Calculated properties

r2SCAN run on scheelite-type lanthanum arsenate, (001) facet finished: specific surface energy = 0.78 J/m^2
r2SCAN+rVV10 run on Pt2BiP7F24 (R3m, rhombohedral), (10-10) facet finished: specific surface energy = 0.11 J/m^2
r2SCAN run on NiSc2Si6 (Cmmm, orthorhombic), (150) facet, NM calculation finished: specific surface energy = 1.50 J/m^2
r2SCAN run on titanium diboride (I4_1/amd, tetragonal), (112) facet finished: specific surface energy = 3.24 J/m^2
r2SCAN run on ZnSrSe2 (Pnma, orthorhombic), (001) facet finished: specific surface energy = 0.46 J/m^2
r2SCAN run on Ni2Zn3Si (Fd-3m), (211) surface, no spin finished: specific surface energy = 1.61 J/m^2
r2SCAN+D4 run on LiC32O4N2H33 (P1), (001) surface finished: specific surface energy = 0.19 J/m^2
r2SCAN run on CoFe3Sc2 (Cmcm, orthorhombic), (112) facet finished: specific surface energy = 2.16 J/m^2
r2SCAN run on YNi4Ru (Cmmm), (110) surface finished: specific surface energy = 2.02 J/m^2
r2SCAN+rVV10 run on Ga3BO6 (Pnma, orthorhombic), (101) facet finished: specific surface energy = 1.41 J/m^2
r2SCAN run on Hf2PbBaO6 (R3, rhombohedral), (02-21) facet finished: specific surface energy = 1.28 J/m^2
r2SCAN run on CoPt (C2/m), (001) surface finished: specific surface energy = 1.49 J/m^2
r2SCAN run on EuPt2Si2 (I4/mmm), (102) surface finished: specific surface energy = 1.14 J/m^2
r2SCAN+rVV10 run on BiSnIn2 (P4mm, tetragonal), (113) facet finished: specific surface energy = 0.43 J/m^2
r2SCAN run on Ru4WSc3 (P4/mmm, tetragonal), (100) facet finished: specific surface energy = 2.44 J/m^2
r2SCAN+rVV10 run on In7Te10 (R32, rhombohedral), (11-20) facet finished: specific surface energy = 0.30 J/m^2